First-principles data

We ran r2SCAN+rVV10 on the band of the umbrella of CH3 bonded to N (2 modes per cell) at the reacting site before the step O-H* + (O)2Hf(C5H5)(NMe2)* → (O)3Hf(C5H5)* + HNMe2 (earlier: HfCp(NMe2)3 binds at O-H and loses NMe2 as HNMe2, then the grafted group loses NMe2 as HNMe2 to another O-H) on a-SiO₂ with 4.1 surface OH sites per nm² (slab model with a cell area of 1.5 nm²) (remark: such values missed their lab check in r2SCAN+rVV10; one small patch, and a learned potential made the glass) and found that its harmonic wavenumber of the band's lowest mode is 1422 cm-1 and its harmonic wavenumber of the band's highest mode is 1450 cm-1. When the band of the W-C stretch of C bonded to O and W (2 modes per cell) at the reacting site before the step W(CO)5* → W(CO)4* + CO* (earlier: W(CO)6 dissociates at its bond to CO) on bare Ru(0001) (1.0 nm² cell) is calculated with r2SCAN+rVV10 (remark: such values missed their lab check in r2SCAN+rVV10), the harmonic wavenumber of the band's lowest mode is 389 cm-1 and the harmonic wavenumber of the band's highest mode is 411 cm-1. When the band of the antisymmetric Si-N stretch of NH bonded to two Si (mixed with the Si-O stretch of OH bonded to Si; bend of OH bonded to Si; 11 modes per cell) on (0001)-oriented β-Si₃N₄ with 6.0 OH and 6.0 NH surface species per nm² (slab model with a cell area of 1.5 nm²) is calculated with r2SCAN+rVV10 (remark: such values missed their lab check in r2SCAN+rVV10), the harmonic wavenumber of the band's lowest mode is 903 cm-1, the harmonic wavenumber of the band's highest mode is 952 cm-1, the harmonic wavenumber (as seen by a field normal to the surface) is 907 cm-1 and the harmonic wavenumber (as seen by a field parallel to the surface) is 944 cm-1.